First-principles data

Crystal	Method	d(C–C) at the saddle point for the bond being cleaved [Å]	Absolute value of the transition-state imaginary frequency, frozen slab [cm^-1]	net QTAIM charge on the adsorbate in the transition state [e]	ZPE correction to the forward barrier [eV]
elementary step OC(O)CFO* + * → CFO* + CO2* on Ir(100)	rev-vdW-DF2	1.83	446	-1.01	-0.12
dissociation of adsorbed C2H2 into 2 adsorbed CH on the Al-terminated NiAl(100) surface	rev-vdW-DF2	2.55	320	-3.01	-0.09